Calculated properties

## h-ZrRuP (space group P-62m), +1% biaxial strain in the (11-20) plane
DFT (PBEsol) results
energy relative to the unstrained cell: 3.522 meV/atom
mean in-plane stress, positive in tension: 3.749 GPa

## Fe5Ga (space group C2/m), spins ferromagnetic
DFT-LDA results
calculated band gap: 0.00 eV

## Ga2Al2BAs5 (space group P1), P1 order with 63% unlike pairs
MACE-MPA-0+D3(BJ) (machine-learned potential) results
bulk modulus: 80 GPa

## Ti$_3$TaNb$_2$GeSi$_2$ (space group Amm2)
DFT (r2SCAN) results
volume: 16.0 Å³ per atom